| crystal | space group | functional | electrons per atom (filled shells, Sn 5p) | band centre from the valence band top (filled shells, Sn 5p) [eV] | electrons per atom (filled shells, Ta 5d) | band centre from the valence band top (filled shells, Ta 5d) [eV] | electrons per atom (filled shells, O 2p) | band centre from the valence band top (filled shells, O 2p) [eV] |
|---|---|---|---|---|---|---|---|---|
| GaSnTaO6 | P-31c | r2SCAN meta-GGA | 0.9 | -4.09 | 2.3 | -3.71 | 4.9 | -2.32 |